Simulation summary

DFT-HSE06 predicts that triclinic CsRb₃Se₁₂ [P1] has a ΔH_mix relative to CsSe₃ (P1̄) and RbSe₃ (P1̄) of 1.823 meV/atom.